Relaxed structures from a DFT study of (CH3)3CNH2 adsorbed on Mo(110) precovered with 2.7 CH2CHCH2 per nm²

They can include metastable forms and reference structures, such as a clean host or a free molecule. Learned potentials proposed many of the starting structures, and made any amorphous part.

A slab (C13H26Mo64N), relaxed in rev-vdW-DF2 with the first 32 atoms held:
104
Lattice="10.9074 0 0 -3.6358 10.2836 0 0 0 25" pbc="T T F"
Mo 0 0 6
Mo 2.727 0 6
Mo 5.454 0 6
Mo 8.181 0 6
Mo -0.909 2.571 6
Mo 1.818 2.571 6
Mo 4.545 2.571 6
Mo 7.272 2.571 6
Mo -1.818 5.142 6
Mo 0.909 5.142 6
Mo 3.636 5.142 6
Mo 6.363 5.142 6
Mo -2.727 7.713 6
Mo 0 7.713 6
Mo 2.727 7.713 6
Mo 5.454 7.713 6
Mo 0.909 1.285 8.226
Mo 3.636 1.285 8.226
Mo 6.363 1.285 8.226
Mo 9.089 1.285 8.226
Mo 0 3.856 8.226
Mo 2.727 3.856 8.226
Mo 5.454 3.856 8.226
Mo 8.181 3.856 8.226
Mo -0.909 6.427 8.226
Mo 1.818 6.427 8.226
Mo 4.545 6.427 8.226
Mo 7.272 6.427 8.226
Mo -1.818 8.998 8.226
Mo 0.909 8.998 8.226
Mo 3.636 8.998 8.226
Mo 6.363 8.998 8.226
Mo 2.736 7.721 10.444
Mo 0.007 0.002 10.466
Mo 1.839 2.561 10.471
Mo 4.558 2.567 10.452
Mo 7.285 2.551 10.472
Mo 9.984 2.573 10.454
Mo -1.802 5.149 10.468
Mo 0.913 5.129 10.474
Mo 6.385 5.136 10.47
Mo 3.627 5.151 10.46
Mo 0.003 7.697 10.484
Mo 5.46 7.706 10.461
Mo 8.155 7.712 10.468
Mo -0.895 10.271 10.461
Mo 1.806 10.28 10.458
Mo 4.565 10.261 10.478
Mo 0.9 1.328 12.587
Mo 6.407 1.292 12.603
Mo 0.044 3.897 12.624
Mo 2.832 3.851 12.639
Mo 5.432 3.853 12.578
Mo 4.538 6.394 12.593
Mo 7.263 6.418 12.603
Mo -0.961 6.469 12.614
Mo -1.797 9.025 12.613
Mo 1.017 9.001 12.637
Mo 3.672 8.986 12.587
Mo 9.214 1.282 12.651
Mo 8.177 3.828 12.728
Mo 1.803 6.448 12.731
Mo 6.343 8.991 12.744
Mo 3.628 1.241 12.756
C 2.097 0.413 14.36
C 6.62 2.99 14.363
C 0.347 5.581 14.388
C 2.816 5.443 14.53
C 4.503 0.058 14.623
H 6.541 1.877 14.612
C 9.039 2.719 14.606
H 0.308 4.466 14.632
H -1.659 9.562 14.586
H 8.835 1.599 14.716
H 2.74 4.316 14.703
H 0.64 9.229 14.724
H 1.213 0.962 14.785
H 5.713 3.508 14.777
H -0.562 6.081 14.818
C 3.364 0.895 14.911
C 7.878 3.529 14.885
C 1.602 6.171 14.871
H 3.743 5.804 15.004
H 5.435 0.295 15.146
H -0.943 2.977 15.128
H 3.941 8.246 15.087
N 6.553 9.041 15.08
H 7.537 8.75 15.172
H 6.553 10.065 15.2
H 5.868 6.476 15.253
H 7.892 4.345 15.611
H 1.598 6.993 15.591
H 3.393 1.696 15.654
C 4.302 8.693 16.035
H 4.095 9.775 16.003
C 6.101 6.929 16.234
C 5.793 8.425 16.221
H 7.172 6.753 16.434
H 3.726 8.253 16.864
H 5.515 6.418 17.012
C 6.28 9.072 17.526
H 6.075 10.155 17.526
H 7.364 8.924 17.656
H 5.769 8.63 18.394

A slab (C13H26Mo64N), relaxed in rev-vdW-DF2 with the first 32 atoms held:
104
Lattice="10.9074 0 0 -3.6358 10.2836 0 0 0 25" pbc="T T F"
Mo 0 0 6
Mo 2.727 0 6
Mo 5.454 0 6
Mo 8.181 0 6
Mo -0.909 2.571 6
Mo 1.818 2.571 6
Mo 4.545 2.571 6
Mo 7.272 2.571 6
Mo -1.818 5.142 6
Mo 0.909 5.142 6
Mo 3.636 5.142 6
Mo 6.363 5.142 6
Mo -2.727 7.713 6
Mo 0 7.713 6
Mo 2.727 7.713 6
Mo 5.454 7.713 6
Mo 0.909 1.285 8.226
Mo 3.636 1.285 8.226
Mo 6.363 1.285 8.226
Mo 9.089 1.285 8.226
Mo 0 3.856 8.226
Mo 2.727 3.856 8.226
Mo 5.454 3.856 8.226
Mo 8.181 3.856 8.226
Mo -0.909 6.427 8.226
Mo 1.818 6.427 8.226
Mo 4.545 6.427 8.226
Mo 7.272 6.427 8.226
Mo -1.818 8.998 8.226
Mo 0.909 8.998 8.226
Mo 3.636 8.998 8.226
Mo 6.363 8.998 8.226
Mo 5.443 0.002 10.445
Mo 1.824 2.564 10.45
Mo 3.658 5.134 10.427
Mo 9.074 5.14 10.43
Mo 10.9 0.003 10.457
Mo -0.898 2.566 10.465
Mo 4.538 2.582 10.483
Mo 7.285 2.558 10.462
Mo 0.92 5.139 10.467
Mo 6.353 5.152 10.477
Mo -2.726 7.718 10.485
Mo -0.009 7.716 10.473
Mo 2.725 7.712 10.484
Mo 5.465 7.715 10.466
Mo -0.904 10.267 10.485
Mo 4.555 10.274 10.466
Mo 6.409 1.241 12.598
Mo 0.927 1.319 12.614
Mo 3.745 1.295 12.604
Mo 5.477 3.835 12.611
Mo 8.21 3.825 12.595
Mo -0.049 3.881 12.578
Mo 7.337 6.341 12.63
Mo -0.899 6.419 12.64
Mo 1.847 6.394 12.578
Mo 3.586 9.039 12.594
Mo 6.36 8.984 12.63
Mo 9.053 1.314 12.73
Mo 2.702 3.865 12.715
Mo 4.555 6.457 12.722
Mo -1.875 9.081 12.67
Mo 0.876 8.962 12.796
C 1.245 2.98 14.352
C 0.588 7.138 14.394
C 4.88 8.154 14.352
C 3.727 2.884 14.528
C 5.889 5.908 14.547
H 1.164 1.851 14.608
H -0.408 6.598 14.636
H 5.916 8.62 14.607
H 3.713 1.771 14.711
H 6.913 6.385 14.708
C -0.546 9.305 14.662
H 0.34 3.503 14.767
H 1.407 6.496 14.805
H -1.528 8.736 14.758
H 4.075 8.818 14.77
C 2.488 3.582 14.853
C 4.776 6.785 14.866
C 0.618 8.498 14.935
H 4.635 3.278 15.013
H 5.887 4.93 15.048
N 9.19 1.226 15.092
H 7.919 3.642 15.148
H 9.248 0.21 15.24
H 6.475 1.543 15.156
H 10.155 1.551 15.228
H -0.616 10.253 15.202
H 2.459 4.388 15.591
H 4.016 6.516 15.604
H 1.36 8.788 15.683
C 6.939 1.254 16.119
C 8.36 3.32 16.111
H 6.92 0.155 16.191
C 8.361 1.799 16.216
H 9.377 3.736 16.174
H 6.319 1.664 16.931
H 7.758 3.758 16.922
C 9 1.364 17.543
H 9.023 0.265 17.626
H 10.033 1.738 17.621
H 8.43 1.758 18.398

A slab (C13H26Mo64N), relaxed in rev-vdW-DF2 with the first 32 atoms held:
104
Lattice="10.9074 0 0 -3.6358 10.2836 0 0 0 25" pbc="T T F"
Mo 0 0 6
Mo 2.727 0 6
Mo 5.454 0 6
Mo 8.181 0 6
Mo -0.909 2.571 6
Mo 1.818 2.571 6
Mo 4.545 2.571 6
Mo 7.272 2.571 6
Mo -1.818 5.142 6
Mo 0.909 5.142 6
Mo 3.636 5.142 6
Mo 6.363 5.142 6
Mo -2.727 7.713 6
Mo 0 7.713 6
Mo 2.727 7.713 6
Mo 5.454 7.713 6
Mo 0.909 1.285 8.226
Mo 3.636 1.285 8.226
Mo 6.363 1.285 8.226
Mo 9.089 1.285 8.226
Mo 0 3.856 8.226
Mo 2.727 3.856 8.226
Mo 5.454 3.856 8.226
Mo 8.181 3.856 8.226
Mo -0.909 6.427 8.226
Mo 1.818 6.427 8.226
Mo 4.545 6.427 8.226
Mo 7.272 6.427 8.226
Mo -1.818 8.998 8.226
Mo 0.909 8.998 8.226
Mo 3.636 8.998 8.226
Mo 6.363 8.998 8.226
Mo 4.549 2.57 10.45
Mo 2.747 7.716 10.435
Mo 2.721 0.003 10.463
Mo 5.438 -0.001 10.46
Mo 1.833 2.563 10.468
Mo 7.282 2.552 10.47
Mo 9.988 2.563 10.459
Mo -1.809 5.147 10.472
Mo 0.908 5.134 10.461
Mo 6.379 5.139 10.476
Mo 3.627 5.153 10.462
Mo -0.001 7.711 10.474
Mo 5.461 7.713 10.464
Mo 8.144 7.717 10.464
Mo 4.557 10.262 10.489
Mo 7.265 10.281 10.47
Mo 6.383 1.287 12.628
Mo 0.903 1.378 12.646
Mo 5.432 3.845 12.577
Mo 0.027 3.916 12.613
Mo 2.824 3.872 12.624
Mo 4.53 6.405 12.599
Mo 7.242 6.421 12.607
Mo -0.985 6.453 12.6
Mo -1.798 9.023 12.614
Mo 0.981 8.979 12.578
Mo 3.653 9.005 12.59
Mo 3.615 1.26 12.747
Mo 9.215 1.295 12.657
Mo 8.16 3.815 12.743
Mo 1.788 6.45 12.712
Mo 6.368 9.012 12.762
C 6.582 2.945 14.366
C 0.343 5.588 14.382
C -0.277 9.782 14.35
C 2.832 5.546 14.524
C 2.253 1.685 14.622
H 6.445 1.824 14.621
C 9.004 2.677 14.628
H 0.306 4.479 14.644
H -1.271 9.234 14.593
H 1.255 1.143 14.729
H 8.803 1.559 14.731
H 2.848 4.441 14.733
H 5.68 3.487 14.764
H -0.578 6.081 14.797
H 0.552 9.142 14.755
C 3.404 0.854 14.895
C 7.835 3.477 14.9
C 1.581 6.229 14.85
H 3.745 5.979 14.971
H 4.007 8.276 15.132
N 6.6 9.094 15.102
H 2.204 2.633 15.165
H -0.983 2.943 15.158
H 7.595 8.841 15.177
H 6.574 10.118 15.214
H 5.94 6.514 15.275
H 4.165 1.142 15.626
H 7.838 4.288 15.633
H 1.546 7.058 15.562
C 4.37 8.709 16.085
H 4.143 9.787 16.07
C 6.195 6.969 16.25
C 5.867 8.46 16.251
H 7.272 6.803 16.423
H 3.809 8.246 16.912
H 5.635 6.448 17.041
C 6.361 9.108 17.553
H 6.144 10.189 17.558
H 7.448 8.972 17.671
H 5.864 8.658 18.425

A slab (C13H26Mo64N), relaxed in rev-vdW-DF2 with the first 32 atoms held:
104
Lattice="10.9074 0 0 -3.6358 10.2836 0 0 0 25" pbc="T T F"
Mo 0 0 6
Mo 2.727 0 6
Mo 5.454 0 6
Mo 8.181 0 6
Mo -0.909 2.571 6
Mo 1.818 2.571 6
Mo 4.545 2.571 6
Mo 7.272 2.571 6
Mo -1.818 5.142 6
Mo 0.909 5.142 6
Mo 3.636 5.142 6
Mo 6.363 5.142 6
Mo -2.727 7.713 6
Mo 0 7.713 6
Mo 2.727 7.713 6
Mo 5.454 7.713 6
Mo 0.909 1.285 8.226
Mo 3.636 1.285 8.226
Mo 6.363 1.285 8.226
Mo 9.089 1.285 8.226
Mo 0 3.856 8.226
Mo 2.727 3.856 8.226
Mo 5.454 3.856 8.226
Mo 8.181 3.856 8.226
Mo -0.909 6.427 8.226
Mo 1.818 6.427 8.226
Mo 4.545 6.427 8.226
Mo 7.272 6.427 8.226
Mo -1.818 8.998 8.226
Mo 0.909 8.998 8.226
Mo 3.636 8.998 8.226
Mo 6.363 8.998 8.226
Mo 5.466 0.01 10.446
Mo 1.8 2.563 10.446
Mo -1.812 5.168 10.439
Mo 3.645 5.155 10.435
Mo 10.893 0.008 10.454
Mo 4.524 2.586 10.474
Mo 7.265 2.562 10.462
Mo 9.976 2.592 10.492
Mo 0.924 5.127 10.478
Mo 6.382 5.134 10.485
Mo -0.018 7.703 10.46
Mo 2.706 7.737 10.483
Mo 5.438 7.719 10.466
Mo 8.152 7.734 10.481
Mo -0.897 10.276 10.488
Mo 4.565 10.27 10.488
Mo 3.664 1.275 12.607
Mo 9.144 1.251 12.608
Mo 0.91 1.355 12.631
Mo 6.34 1.352 12.599
Mo -0.065 3.863 12.627
Mo 5.409 3.856 12.614
Mo 1.795 6.41 12.586
Mo 4.484 6.413 12.602
Mo -0.936 6.493 12.603
Mo 7.23 6.459 12.589
Mo 3.629 8.925 12.636
Mo -1.878 9.054 12.58
Mo 2.669 3.881 12.748
Mo 8.146 3.909 12.751
Mo 6.346 9.003 12.767
Mo 0.9 9.059 12.76
C 8.034 2.216 14.405
C 0.75 7.313 14.418
C 2.637 2.236 14.452
H 8.931 1.522 14.634
C -1.333 4.183 14.614
C 4.123 4.271 14.558
H 1.612 6.581 14.65
C 2.337 9.247 14.601
H 3.534 1.56 14.691
H 5.027 3.607 14.742
H 3.195 8.496 14.701
H 7.117 1.77 14.85
H -0.45 3.479 14.752
H 1.722 1.779 14.894
C 2.844 3.629 14.89
C 8.28 3.575 14.901
H -0.182 6.904 14.863
C 1.035 8.67 14.906
H 4.258 5.251 15.047
H 7.449 6.538 15.127
H -1.927 8.545 15.094
N 6.319 9.039 15.113
H 2.54 10.176 15.147
H -1.172 5.126 15.151
H 6.376 10.061 15.23
H 5.331 8.792 15.258
H 7.6 4.027 15.629
H 2.169 4.082 15.619
H 0.385 9.141 15.646
H 5.972 6.549 16.136
C 7.019 6.886 16.088
C -2.334 8.856 16.076
C 7.125 8.402 16.211
H -2.243 9.951 16.158
H 7.58 6.399 16.901
H -1.715 8.395 16.861
C 6.55 8.864 17.558
H 6.601 9.96 17.649
H 5.498 8.556 17.662
H 7.117 8.426 18.394
